Q: What does r2SCAN give for Au_i in 3C-SiC (remark: the guest may have taken a host atom's site; this charge state isn't settled)?
A: The QTAIM charge of the Au atom with the defect in the +3 charge state is 0.06 e.